Calculated properties

hexagonal La3NiAl5 (P-62m) was studied in v2-sregTM, where its density of states within about 0.4 eV of the Fermi energy equals 0.664 states/eV per atom. Within rev-vdW-DF2, monoclinic TiSn2TaSe5S3 (Pm) is found to have a density of states within about 0.4 eV of the Fermi energy of 0.282 states/eV per atom and a ΔH_mix relative to TiSn2TaS8 (P2/m) and TiSn2TaSe8 (P2/m) of -5.928 meV per atom. cubic Fe3O4 (Fd-3m) was studied in PBEsol+SOC (remark: doubtful: the cells may be in different spin or electronic states, so their differences needn't come from the stated change), where its density of states within about 0.4 eV of the Fermi energy equals 0.867 states/eV per atom and its largest local magnetic moment (spin contribution) equals 3.353 μ_B. In the lab, Fe3O4 (Fd-3m) shows an ordered moment of 4 μB (powder, for Fe, 298 K, A (tetrahedral) site, room temperature uncertain). the (10-10) hexagonal Ca3IrIn3Ge2 surface (P-62m) (slab thickness = 6.3 Å) was studied in DFT-r2SCAN, where its nearest-neighbor distance averaged over all atoms equals 2.888 angstrom, its extent of the slab's atomic coordinates along the surface normal equals 5.134 angstrom and its shortest nearest-neighbor distance equals 2.821 angstrom.